Relaxed structures from a DFT study of Be on Ga's site next to interstitial F in GaN (P63mc)

They can include metastable forms, forms that only their symmetry keeps from distorting, and reference structures, such as a clean host or a free molecule. Many lattices were held, and may come from another functional. Learned potentials proposed many of the starting structures, and made any amorphous part.

A supercell with the defect (1 Be, 1 F, 35 Ga and 36 N atoms, charge -1, net moment 1 μB), relaxed in r2SCAN:
73
Lattice="-7.9599 2.7574 5.1846 7.9599 -2.7574 5.1846 4.7759 8.2721 5.1846" pbc="T T T"
N -0.055 1.867 2.032
Ga 1.596 0.918 2.53
Ga -1.629 0.912 2.6
N 6.398 -1.84 4.524
N -1.634 0.901 4.53
N 1.589 0.927 4.478
N 4.808 0.901 4.523
N -3.206 3.679 4.525
N -0.005 3.709 4.53
N 3.176 3.704 4.533
Ga -0.022 1.842 5.094
Ga 3.198 1.838 5.093
Ga 4.794 -0.923 5.178
Ga -3.2 1.839 5.183
Ga 6.367 1.837 5.19
Ga -1.599 4.598 5.179
Ga 1.586 4.595 5.201
Ga 4.761 4.581 5.198
Ga 3.195 7.354 5.181
N -6.36 3.561 5.295
N 0.001 1.806 6.983
N 3.179 1.803 6.982
N 4.767 -0.921 7.127
N -3.181 1.831 7.138
N 6.348 1.849 7.141
N -1.564 4.597 7.131
N 7.964 4.585 7.143
N 3.183 7.346 7.136
N -4.714 4.639 7.219
N 1.591 4.585 7.15
N 4.754 4.582 7.152
N 6.367 7.274 7.222
N -0.006 7.385 7.154
Be 1.595 1.07 7.389
Ga -1.53 0.932 7.731
Ga 4.714 0.932 7.731
Ga 7.945 0.95 7.781
Ga 0.023 3.589 7.755
Ga 3.16 3.583 7.761
Ga -3.142 3.672 7.778
Ga 6.356 3.681 7.781
Ga 9.558 3.672 7.784
Ga -1.585 6.435 7.78
Ga 1.583 6.429 7.774
Ga 4.751 6.408 7.819
Ga 7.985 6.416 7.815
Ga -4.753 6.483 7.784
Ga -0.048 9.265 7.763
F 1.591 1.878 8.708
N -0.018 3.67 9.738
N 3.216 3.672 9.743
N 6.371 3.688 9.736
N 9.553 3.683 9.741
N -1.597 6.433 9.736
N 1.597 6.416 9.728
N -3.187 9.173 9.73
N 0.001 9.165 9.726
N 4.778 6.449 9.764
N 7.964 6.439 9.761
Ga -0.024 1.849 10.442
Ga 3.218 1.854 10.447
Ga 1.596 4.571 10.351
Ga 4.784 4.61 10.386
Ga 7.96 4.601 10.388
Ga 0.01 7.329 10.368
Ga 3.174 7.351 10.383
Ga 6.371 7.401 10.395
Ga -1.592 9.962 10.451
N 1.593 4.596 12.31
N 4.805 4.646 12.336
N 3.179 7.348 12.331
N 6.369 7.541 12.357
Ga 4.827 6.515 12.954

A supercell with the defect (1 Be, 1 F, 35 Ga and 36 N atoms, charge -1, net moment 1 μB), relaxed in HSE06:
73
Lattice="-7.9599 2.7574 5.1846 7.9599 -2.7574 5.1846 4.7759 8.2721 5.1846" pbc="T T T"
N -0.053 1.866 2.034
Ga 1.596 0.919 2.54
Ga -1.628 0.913 2.6
N 6.398 -1.838 4.527
N -1.634 0.901 4.53
N 1.589 0.927 4.484
N 4.808 0.902 4.524
N -3.206 3.68 4.528
N -0.005 3.71 4.53
N 3.177 3.705 4.534
Ga -0.023 1.843 5.095
Ga 3.199 1.839 5.095
Ga 4.793 -0.922 5.178
Ga -3.199 1.839 5.183
Ga 6.368 1.837 5.188
Ga -1.598 4.598 5.179
Ga 1.587 4.596 5.198
Ga 4.762 4.582 5.197
Ga 3.195 7.355 5.181
N -6.36 3.567 5.291
N -0.005 1.81 6.981
N 3.184 1.807 6.982
N 4.768 -0.92 7.128
N -3.182 1.831 7.138
N 6.35 1.849 7.141
N -1.565 4.597 7.132
N 1.591 4.586 7.149
N 7.964 4.586 7.143
N 3.183 7.346 7.137
N -4.716 4.637 7.221
N 4.755 4.582 7.152
N 6.367 7.278 7.223
N -0.006 7.384 7.153
Be 1.594 1.068 7.379
Ga -1.531 0.932 7.731
Ga 4.715 0.932 7.73
Ga 7.945 0.949 7.781
Ga 0.025 3.59 7.754
Ga 3.159 3.584 7.76
Ga -3.143 3.672 7.778
Ga 6.356 3.681 7.78
Ga 9.558 3.673 7.783
Ga -1.585 6.436 7.779
Ga 1.583 6.429 7.774
Ga 4.753 6.409 7.817
Ga 7.983 6.417 7.814
Ga -4.754 6.481 7.784
Ga -0.046 9.265 7.763
F 1.591 1.85 8.702
N -0.016 3.669 9.74
N 3.214 3.671 9.745
N 6.371 3.688 9.736
N 9.553 3.683 9.741
N -1.597 6.433 9.737
N 1.596 6.417 9.729
N -3.185 9.175 9.732
N -0.002 9.168 9.728
N 4.776 6.447 9.763
N 7.965 6.439 9.76
Ga -0.026 1.851 10.446
Ga 1.596 4.572 10.352
Ga 4.782 4.61 10.384
Ga 7.96 4.601 10.387
Ga 0.009 7.331 10.368
Ga 3.175 7.351 10.381
Ga 6.37 7.399 10.392
Ga 3.22 1.855 10.45
Ga -1.592 9.968 10.453
N 1.593 4.597 12.312
N 4.803 4.644 12.335
N 3.179 7.349 12.331
N 6.369 7.532 12.351
Ga 4.826 6.514 12.953

A supercell with the defect (1 Be, 1 F, 35 Ga and 36 N atoms, charge -1, net moment 1 μB), relaxed in PBEsol:
73
Lattice="-7.9599 2.7574 5.1846 7.9599 -2.7574 5.1846 4.7759 8.2721 5.1846" pbc="T T T"
N -0.065 1.874 2.04
Ga 1.596 0.921 2.511
Ga -1.633 0.914 2.603
N 6.398 -1.838 4.524
N -1.634 0.901 4.533
N 1.589 0.927 4.47
N 4.809 0.902 4.527
N -3.205 3.68 4.525
N -0.005 3.712 4.533
N 3.177 3.708 4.536
Ga -0.02 1.842 5.091
Ga 3.196 1.839 5.09
Ga 4.793 -0.923 5.18
Ga -3.2 1.84 5.184
Ga 6.369 1.837 5.189
Ga -1.6 4.599 5.18
Ga 1.587 4.597 5.201
Ga 4.763 4.585 5.197
Ga 3.195 7.355 5.179
N -6.361 3.572 5.343
N 0.007 1.807 6.983
N 3.173 1.804 6.983
N 4.764 -0.919 7.127
N -3.178 1.832 7.138
N 6.347 1.852 7.14
N -1.562 4.597 7.131
N 7.965 4.585 7.141
N 3.182 7.348 7.135
N -4.704 4.645 7.227
N 1.591 4.587 7.15
N 4.753 4.582 7.15
N 6.367 7.266 7.225
N -0.006 7.385 7.153
Be 1.595 1.049 7.374
Ga -1.527 0.934 7.732
Ga 4.712 0.934 7.731
Ga 7.943 0.954 7.784
Ga 0.024 3.591 7.753
Ga 3.16 3.584 7.758
Ga -3.139 3.673 7.782
Ga 6.356 3.684 7.78
Ga 9.559 3.672 7.783
Ga -1.585 6.436 7.779
Ga 1.583 6.43 7.774
Ga 4.748 6.407 7.817
Ga 7.989 6.415 7.814
Ga -4.752 6.487 7.787
Ga -0.049 9.264 7.761
F 1.592 1.816 8.722
N -0.015 3.667 9.735
N 3.212 3.668 9.74
N 6.37 3.688 9.735
N 9.553 3.684 9.739
N -1.597 6.434 9.735
N 1.596 6.417 9.728
N -3.185 9.177 9.728
N -0.001 9.17 9.725
N 4.774 6.447 9.761
N 7.966 6.438 9.758
Ga -0.027 1.849 10.449
Ga 1.596 4.57 10.35
Ga 4.78 4.609 10.383
Ga 7.959 4.601 10.387
Ga 0.008 7.333 10.367
Ga 3.174 7.351 10.383
Ga 6.37 7.399 10.385
Ga -1.592 9.977 10.449
Ga 3.22 1.852 10.454
N 1.593 4.597 12.31
N 4.804 4.646 12.333
N 3.179 7.35 12.331
N 6.369 7.534 12.346
Ga 4.828 6.515 12.951

A supercell with the defect (1 Be, 1 F, 35 Ga and 36 N atoms, charge -1, net moment 1 μB), relaxed in RPBE:
73
Lattice="-7.9599 2.7574 5.1846 7.9599 -2.7574 5.1846 4.7759 8.2721 5.1846" pbc="T T T"
N -0.066 1.875 2.042
Ga 1.597 0.919 2.509
Ga -1.634 0.913 2.603
N 6.4 -1.839 4.521
N -1.635 0.901 4.534
N 1.589 0.926 4.465
N 4.809 0.901 4.527
N -3.207 3.679 4.521
N -0.005 3.713 4.532
N 3.175 3.709 4.535
Ga -0.019 1.842 5.085
Ga 3.195 1.838 5.085
Ga 4.796 -0.924 5.179
Ga -3.201 1.841 5.184
Ga 6.368 1.838 5.19
Ga -1.602 4.598 5.177
Ga 1.585 4.598 5.203
Ga 4.762 4.584 5.198
Ga 3.195 7.356 5.179
N -6.36 3.562 5.347
N 0.019 1.799 6.98
N 3.161 1.796 6.979
N 4.765 -0.919 7.127
N -3.176 1.832 7.138
N 6.343 1.852 7.142
N -1.56 4.597 7.13
N 7.965 4.585 7.142
N 3.182 7.348 7.135
N -4.702 4.647 7.229
N 1.591 4.588 7.152
N 4.75 4.581 7.151
N 6.368 7.261 7.227
N -0.008 7.389 7.155
Be 1.595 1.052 7.371
Ga -1.522 0.934 7.729
Ga 4.707 0.934 7.728
Ga 7.942 0.956 7.783
Ga 0.024 3.587 7.75
Ga 3.159 3.58 7.756
Ga -3.137 3.672 7.78
Ga 6.355 3.685 7.78
Ga 9.558 3.671 7.784
Ga -1.585 6.436 7.779
Ga 1.582 6.432 7.774
Ga 4.747 6.407 7.82
Ga 7.991 6.415 7.817
Ga -4.752 6.491 7.786
F 1.592 1.816 8.728
N -0.018 3.668 9.734
N 3.215 3.67 9.739
N 6.37 3.689 9.735
N 9.552 3.684 9.741
N -1.598 6.434 9.736
N 1.597 6.416 9.727
N -3.187 9.175 9.726
N 0.001 9.167 9.722
N 4.777 6.45 9.766
N 7.965 6.44 9.763
Ga 1.596 4.569 10.347
Ga -0.027 1.849 10.449
Ga 4.782 4.61 10.385
Ga 7.959 4.601 10.389
Ga 0.01 7.331 10.367
Ga 3.173 7.351 10.385
Ga 6.371 7.404 10.391
Ga -1.592 9.965 10.448
Ga 3.222 1.852 10.454
N 1.592 4.597 12.307
N 4.807 4.651 12.335
N 3.178 7.349 12.333
N 6.368 7.555 12.357
Ga 7.908 6.512 12.944
Ga 4.831 6.521 12.951
